Calculated properties

| compound | space group | system | method | remark | result |
|---|---|---|---|---|---|
| 4H-SiC | - | silicon on the carbon site neighboring a vanadium dopant on a silicon site, 4H polytype, charge +2, spin 1/2, on the hexagonal site of C and the hexagonal site of Si, about Cs symmetry, nucleus: Si with 3 C at 1.77 to 1.92 Å and 1 V at 2.17 Å, 2.17 Å from the atom with the most spin, mean of 3 alike | PBEsol on HSE06 geometries | the isotropic part lacks core polarization | isotropic hyperfine constant a(²⁹Si) 23.2 MHz; anisotropic ²⁹Si hyperfine constant b (A∥ = a + 2b) 2.50 MHz |
| (10-10) surface of GaN with one NH<sub>2</sub> group bound to each outermost gallium atom and one hydrogen atom to each outermost nitrogen atom | - | C atom (in C2H3O2, which has no bond to the surface; bonded to 3 H and C) of reacted acetic acid (split into C2H3O2 (with no bond to the surface) and H (on N)), adsorption density 1.01 nm⁻² | r2SCAN ΔSCF on r2SCAN+rVV10 geometries | its lab check passed, but had no case like this; other products may be lower | C 1s core ionization energy (relative to the vacuum level of the surface with no adsorbate, calibrated using one experimental peak) 289.16 eV |
| cubic Y2O3 | Ia-3 | Ge on Y's site next to Ge on Y's site, charge -1, spin 1/2, on the Y site with 6 O at a mean 2.28 Å and the Y site with 6 O at a mean 2.28 Å, about C1 symmetry, nucleus: Y with 6 O at 2.22 to 2.32 Å, 3.83 Å from the atom with the most spin | HSE | this charge is never the stable one | integrated spin magnetization in the atom's Voronoi volume 0.007 electrons; s contribution to the site's PAW-sphere spin magnetisation 0.002 electrons; atomic p spin population ρ<sub>p</sub> (PAW sphere) 0.007 electrons; d-orbital spin population in the atom's PAW sphere 0.007 electrons; f component of the site's PAW-sphere spin magnetisation 0.001 electrons |
| a-GaZnO (Ga:Zn = 1:2) | - | Ga atom (bonded to 5 O; 3.61 Å from the defect) at an O vacancy (charge +2; the missing O was bonded to 1 Ga and 2 Zn; nearest metals Zn at 2.3 Å, Zn at 2.6 Å, Ga at 2.9 Å, Zn at 3.1 Å and Zn at 3.1 Å) | r²SCAN | not checked against measurements; a learned potential made the glass; without the cell's charged background, about 0.2 eV higher per unit of positive charge; with the core hole its sign may differ | initial-state contribution to the Ga 1s binding energy shift from the average over Ga atoms in the defect-free film 0.40 eV; initial-state Ga 1s core-level binding energy shift relative to the same atom in the defect-free structure -0.04 eV |
| H<sub>2</sub>SO<sub>4</sub>-assisted Si(NHSiH<sub>3</sub>)<sub>2</sub>F-NHSiH<sub>3</sub> + H2O reaction (aqueous Si–N cleavage, silicon nitride cluster model) | - | 3 extra explicit H2O, [preassociated etchant] = 1 M, associative mechanism | PBE0-D3(BJ)/SMD//B3LYP-D4 | this method missed its lab check; the change with temperature is unreliable; another of the molecules may react from a side branch more easily; ωB97M-V's Si-N barriers are far below those from measured etch rates | base-10 logarithm of the per-bond Eyring rate in s⁻¹ at 80 °C and a pre-associated etchant concentration of 1 mol L⁻¹ 5.6 |
| a-InZnO (In:Zn = 1:5) | - | O atom (neighbours Zn at 2.02 Å (which has 3 O), Zn at 2.05 Å (4 O), Zn at 2.08 Å (4 O), Zn at 2.11 Å (4 O), Zn at 2.17 Å (4 O); 2.75 Å from the defect) at an O vacancy (charge 0; the missing O was bonded to 4 Zn; nearest metals Zn at 1.7 Å, Zn at 1.8 Å, Zn at 1.9 Å, Zn at 2.1 Å and Zn at 3.2 Å), 1 eV broadening, energies calibrated against the measured ZnO peak | r2SCAN with half a core hole | not checked against measurements; a learned potential made the glass; it may ionize in a larger cell | O K-edge XAS peak cross-section (1st of 3 peaks) 1.32 Mb; O K-edge XANES peak height (absolute cross section, 2nd of 3 peaks) 1.33 Mb; O K-edge absorption cross section at the 3rd of 3 peaks 0.47 Mb |
| S-for-Co substitution at the fluorite CoSi<sub>2</sub> Σ3 (112)[1-10] STGB | - | Co substitutional site, 1.3 Å off the boundary plane, 1 solute/1.04 nm² | r²SCAN | not checked against measurements | solute segregation energy, referenced to a substitutional site in bulk CoSi<sub>2</sub> (negative values favour segregation) 0.73 eV |
| 2D heterojunction of monolayer WSe<sub>2</sub> and polar α-In<sub>2</sub>Se<sub>3</sub>-structured monolayer Ga<sub>2</sub>Se<sub>3</sub> | - | 2×2 on √3×√3 R30°, polar layer lattice-matched by strain and polarized away from WSe<sub>2</sub>, contact on its octahedral side | r2SCAN+rVV10 | not checked against measurements | voltage of the top-side vacuum with respect to the bottom-side vacuum -1.178 V |
| amorphous multicomponent oxide with In, Ga and Zn cations in a mole ratio of 4:1:1 | - | O atom (bonded to 3 In; 2.73 Å from the defect) at an O vacancy (charge 0; the missing O was bonded to 4 In; nearest metals In at 1.8 Å, In at 2.0 Å, In at 2.4 Å, In at 2.7 Å and In at 3.6 Å) | r²SCAN | such values missed their lab check; a learned potential made the glass; it may ionize in a larger cell | oxygen-17 quadrupolar coupling C_Q 4.97 MHz; η (EFG) 0.18 |
| wurtzite Al<sub>0.67</sub>Sc<sub>0.33</sub>N(0001) film sandwiched between two Mo(110) electrodes under short-circuit boundary conditions | - | 8 cation planes thick, ordered alloy with zigzag chains of the rarer cation, bcc Mo strained to fit the film, single domain, with Ti in place of the metal of the electrode's first plane at its top interface, polarized toward the top interface | TASK on r2SCAN+rVV10 geometries | not checked against measurements; an interface reacted | top-interface electron Schottky barrier shift with respect to the unmodified interface -0.65 eV |
| reaction Co(iPr-dad)2* → Co(CH3CH(CH3)NCHCNCH(CH3)CH3)(iPr-dad)* + H* on Co/Si-terminated CoSi(100) precovered with 10.2 H per nm² | - | 1.56 nm² cell, iPr-dad: 1,4-diisopropyl-1,4-diazabutadiene | harmonic transition-state theory on rev-vdW-DF2 | this method missed its lab check on clean surfaces' barriers; may be too fast, as any rise to the separated fragments isn't counted | 200 °C forward rate constant, log10(k/s⁻¹) -2.6; 300 °C forward rate constant, log10(k/s⁻¹) 0.0; 400 °C forward rate constant, log10(k/s⁻¹) 1.9 |
| alpha-quartz GeO<sub>2</sub> | - | aluminum dopant on a germanium site, charge state 0, total spin 1/2, approximate point group C1 | r2SCAN on HSE06 geometries | HSE06, which gave the structure, may spread the hole too far | spin population summed over all Al atoms -0.01 electrons; spin population summed over all Ge atoms -0.02 electrons; spin population summed over all O atoms 1.03 electrons |
| the third transition state in the aqueous cleavage of the Si-C bond of SiF3-CH2NH2 (a cluster model of a low-k film, as made or after a plasma) by water | - | 3 further explicit waters, in pure water, associative path; at this point: Si-C breaks and H transfer | ωB97M-V/SMD//B3LYP-D4 | - | Si(central)–C(leaving) Wiberg index 0.23; IAO charge on the central Si atom 1.96 e; intrinsic atomic orbital (IAO) charge of the departing carbon -0.59 e |
| gaseous WFCl | - | name: chlorofluorotungsten | r2SCAN-D4//ωB97X-D3(BJ) | not checked against measurements; a ground state's spin is unsure; this method's vertical and adiabatic electronic energies are in an impossible order, so at least one is poor | AEA 1.65 eV; anion VDE 1.62 eV |
| the gas-phase dissociation GeMe2(OMe)2 → GeMe(OMe)2 + CH3 | - | - | CCSD(T)//ωB97X-D3(BJ) | not checked against measurements | BDE at 0 K 3.52 eV |
| reaction Ru(Me-amd)2(CO)2(g) + 17/3 O3(g) → Ru(s) + 6 CO2(g) + 4 HCN(g) + 7 H2O(g) | - | Me-amd: N,N'-dimethylacetamidinate | r2SCAN+rVV10//rev-vdW-DF2 | this method missed its lab check, putting depositions too far uphill | reaction energy from total electronic energies -39.09 eV; ΔG<sub>rxn</sub> (200 °C, each gas at 1 bar) -46.35 eV; ΔG<sub>rxn</sub> (300 °C, each gas at 1 bar) -47.81 eV; ΔG<sub>rxn</sub> (400 °C, each gas at 1 bar) -49.26 eV |
| substitutional tantalum on an niobium site in a-Ni<sub>60</sub>Nb<sub>40</sub> | - | averaged over sites | r²SCAN | a learned potential made the glass | net Bader charge of Ta 0.81 e; volume enclosed by the zero-flux surfaces around Ta 15.8 Å3; on-site magnetic moment of Ta 0 μB; nearest-neighbor distance of Ta 2.60 Å |
| tetragonal NbAs | I4<sub>1</sub>md | unsupported 0.69-nm-thick nanosheet with (100) faces, made, 4-atomic-layer slab, ordered N adsorption on the top side at a coverage of 2.4 × 10¹⁴ atoms/cm² | PBEsol on rescaled r2SCAN geometries | functionals differ widely on its moments | density of states at the Fermi energy per conductor atom 0.754 states/(eV atom) |
| bond scission SiH<sub>2</sub>I<sub>2</sub>* → SiH<sub>2</sub>I* + I* on Ni/Si-terminated NiSi(111) bearing 1.9 coadsorbed dimethylaminopropoxide (dmap) per nm² | - | 1.54 nm² cell, dmap: 1-dimethylamino-2-propoxide | rev-vdW-DF2 | this method missed its lab check on clean surfaces' barriers; the layer has a lower arrangement that the search missed | energy barrier for the surface reaction from the adsorbed initial state 0.20 eV; activation barrier for the back reaction starting from separately adsorbed products 1.65 eV; apparent activation barrier, referenced to the gas-phase reactant -0.67 eV |
| gaseous ZnEtI | - | name: ethyliodozinc | binary-encounter-Bethe (BEB) theory on Hartree-Fock orbitals with an ωB97M-V threshold | this method missed its lab check | σ<sub>max</sub> (total electron-impact ionization) 13.6 Å² |
| alpha-Al<sub>2</sub>O<sub>3</sub> | - | gallium dopant on an aluminum site neighboring an aluminum vacancy, charge -1, spin 1, about C1 symmetry, nucleus: O with 4 Al at 1.86 to 2.04 Å, 9.21 Å from the atom with the most spin | r2SCAN on HSE06 geometries | in a test radical the isotropic part was over 25% off the all-electron value | isotropic hyperfine parameter a for ¹⁷O -11.3 MHz; ¹⁷O anisotropic hfi parameter (A∥ − a)/2 -11.2 MHz |
| the gas-phase protolysis SiCl2(CH3)2 + HCl → SiCl3CH3 + CH4 | - | - | CCSD(T)//ωB97X-D3(BJ) | the same calculation in ωB97M-V missed its lab check on activation energies | activation enthalpy ΔH‡ at 298 K for the singlet pathway from isolated reactants 196.0 kJ mol⁻¹ |
| periclase (MgO) | - | aluminum dopant on a magnesium site neighboring a magnesium vacancy, charge 0, spin 1/2, about Cs symmetry, nucleus: Mg with 6 O at 2.04 to 2.14 Å, 2.14 Å from the atom with the most spin, mean of 2 alike | PBEsol on HSE06 geometries | HSE06, which gave the structure, may spread the hole too far; its structure isn't quite that of the measured centre | magnesium-25 quadrupole coupling constant eQV_zz/h -2.19 MHz; integrated spin magnetization in the atom's Voronoi volume -0.003 electrons |
| clean InP(110) surface with an adsorbed Bi_3 cluster | - | adsorption only, no surface reaction | r2SCAN+rVV10 | this method missed its lab check | flat-lying to heaped or upright conversion energy 0.78 eV |
| rhombohedral Pb<sub>2</sub>ZrTiO<sub>6</sub> | R3m | nickel dopant on a zirconium site | r2SCAN with HSE06 band edges | less sure for a partly filled d or f shell; the host's gap is unsure; this method missed its lab check | E(0/-2) - E<sub>VBM</sub> 1.02 eV; E<sub>CBM</sub> - E(0/-2) 2.85 eV; E(-2/-4) - E<sub>VBM</sub> 3.30 eV; E<sub>CBM</sub> - E(-2/-4) 0.58 eV |
| bare Ta(110) | - | C atom (bonded to H and 2 C, and to 2 Ta of the surface) of intact adsorbed acetylacetone (enol), coverage 0.81 per nm² | r2SCAN ΔSCF on r2SCAN+rVV10 geometries | not checked against measurements | core-level C 1s binding-energy shift (relative to C bonded to H and 2 C in gaseous Hacac, after adding the adsorbate-free surface's work function) -1.03 eV; initial-state part of the C 1s shift (relative to C bonded to H and 2 C in gaseous Hacac, after adding the adsorbate-free surface's work function) 2.02 eV; final-state (screening) part of the C 1s shift (relative to C bonded to H and 2 C in gaseous Hacac, after adding the adsorbate-free surface's work function) -3.05 eV |
| SiH(CH3)3 adsorbed on Mo(110) precovered with 10.7 O per nm² | - | 1.12 nm² cell | rev-vdW-DF2 | the layer has a lower arrangement that the search missed | d<sub>min</sub>(H–Mo), adsorbate H to surface Mo 1.95 Å; adsorbate C–Si bond length 1.86 Å; adsorbate Si–H bond length 1.62 Å |
| hydroxylated monoclinic HfO<sub>2</sub>(001) (bridging OH density 7.6 nm⁻²) | - | band of the antisymmetric Hf-O stretch of O bonded to three Hf (mixed with the antisymmetric Hf-O stretch of O bonded to two Hf; the highest in wavenumber of 3 such; one mode per cell) at the reacting site after the step O-H* + (O)2HfCl2* → (O)3HfCl* + HCl (earlier: HfCl4 binds at O-H and loses Cl as HCl, then the grafted group loses Cl as HCl to another O-H; one surface proton had also moved), 1.1 nm² supercell | r2SCAN+rVV10 | not checked against measurements; the product may have lower forms | integrated IR absorption intensity per cell, polarised along the surface normal 120 km/mol |
| near-interface Si vacancy in Si<sub>3</sub>N<sub>4</sub>/Si(001) | - | 3.8 Å into Si from interface 1, 4-fold Si-coordinated site | TASK | one site in one model; the defect moves or rebonds away from this site; includes a wider rearrangement of the stack; the carrier is trapped on other atoms nearby; its rebonding leaves an atom further out short of a bond; not converged with the cell's size; the same calculation in HSE06 missed its lab check | spacing of the (q/q−1) and (q+1/q) charge transition levels, U_eff = ε(q/q−1) − ε(q+1/q), at q = 0 0.47 eV; spacing of the (q/q−1) and (q+1/q) charge transition levels, U_eff = ε(q/q−1) − ε(q+1/q), at q = -1 0.21 eV |
| w-AlN | - | hafnium dopant on an aluminum site neighboring a hydrogen interstitial, minimum-energy configuration at every charge state | DD-r2SCAN | not checked against measurements | relaxation volume for q = -1, E<sub>F</sub> at the VBM 13.2 Å3; V<sub>rel</sub> (q = -1, E<sub>F</sub> = CBM) 6.2 Å3; biaxial strain coefficient of the formation energy ((001) plane, tensile strain positive) in charge state -1, Fermi energy at the valence-band maximum -327 meV/%; rate of change of the formation energy with uniaxial-stress tensile strain along [100], q = -1, Fermi energy at the valence band edge, lowest value over orientations -126 meV/%; max ∂E<sub>form</sub>/∂ε for [100] uniaxial stress, tension positive, maximum taken over orientations, charge state q = -1, ε<sub>F</sub> = VBM -110 meV/% |
| CF<sub>4</sub> on the clean Ti-terminated TiN(111) surface | - | molecularly adsorbed at 1.08 per nm² | r2SCAN+rVV10 | this method missed its lab check; the slab's magnetism is unchecked; the slab's magnetism is probably much exaggerated | energy of adsorption, negative when adsorption is favorable -0.16 eV |
| reaction of GeH<sub>4</sub> with HBr to form GeH<sub>3</sub>Br and H<sub>2</sub> in the gas phase | - | - | ωB97M-V//ωB97X-D3(BJ) | - | Δ<sub>r</sub>H(298 K) -60.7 kJ mol⁻¹; reaction free energy ΔG at 100 °C and 1 bar -57.1 kJ mol⁻¹; reaction free energy ΔG at 200 °C and 1 bar -56.5 kJ mol⁻¹; reaction free energy ΔG at 300 °C and 1 bar -56.1 kJ mol⁻¹; reaction free energy ΔG at 400 °C and 1 bar -55.8 kJ mol⁻¹ |